1. Sc₂V₄Si₃C₃ [#15]: DFT-r2SCAN unscreened Drude plasma frequency ħω_p 2.42 eV, smallest principal Drude plasma energy ħω_p 1.94 eV, lowest plasmon frequency 18.59 eV, solar absorptance of an opaque sample 44 %, T_vis of a 10 nm film 28 %, hyperbolic window width 0.00 eV
2. Y₃Ni₄Si₄ [#71]: DFT-r2SCAN unscreened Drude plasma frequency ħω_p 2.79 eV, smallest principal Drude plasma energy ħω_p 2.41 eV, lowest plasmon frequency 16.54 eV, solar absorptance of an opaque sample 51 %, T_vis of a 10 nm film 27 %, hyperbolic window width 0.00 eV
3. Sc₆GaSn₂ [#189]: DFT-r2SCAN unscreened Drude plasma frequency ħω_p 2.00 eV, smallest principal Drude plasma energy ħω_p 1.36 eV, lowest plasmon frequency 14.05 eV, solar absorptance of an opaque sample 52 %, T_vis of a 10 nm film 29 %, hyperbolic window width 0.00 eV
4. PdAu₃Zn₄ [#51]: DFT-r2SCAN unscreened Drude plasma frequency ħω_p 8.20 eV, smallest principal Drude plasma energy ħω_p 8.06 eV, plasmonic quality factor −ε_1/ε_2 at 633 nm 4.2, solar absorptance of an opaque sample 18 %, T_vis of a 10 nm film 53 %, hyperbolic window width 0.00 eV
5. Ni7Al [Fm-3m]: DFT-r2SCAN unscreened Drude plasma frequency ħω_p 5.26 eV, plasmonic quality factor −ε_1/ε_2 at 633 nm 0.57, solar absorptance of an opaque sample 29 %, T_vis of a 10 nm film 25 %, mean imaginary dielectric constant ε₂ due to interband transitions at wavelengths of 800 to 2500 nm 51
6. ordered Hf₀.₅Zr₀.₅Rh₂Zn [#123]: DFT-r2SCAN unscreened Drude plasma frequency ħω_p 2.98 eV, lowest plasmon frequency 14.81 eV, plasmonic quality factor −ε_1/ε_2 at 633 nm 0.38, solar absorptance of an opaque sample 44 %, T_vis of a 10 nm film 40 %, hyperbolic window width 0.00 eV
7. ordered PdGe₀.₅Si₀.₅ [#11]: DFT-r2SCAN unscreened Drude plasma frequency ħω_p 5.24 eV, smallest principal Drude plasma energy ħω_p 4.74 eV, lowest plasmon frequency 18.39 eV, solar absorptance of an opaque sample 43 %, T_vis of a 10 nm film 22 %, hyperbolic window width 0.00 eV
8. Zr₃Mn₂Fe [#123]: DFT-r2SCAN unscreened Drude plasma frequency ħω_p 4.87 eV, smallest principal Drude plasma energy ħω_p 3.92 eV, lowest plasmon frequency 16.24 eV, plasmonic quality factor −ε_1/ε_2 at 633 nm 0.06, solar absorptance of an opaque sample 42 %, T_vis of a 10 nm film 33 %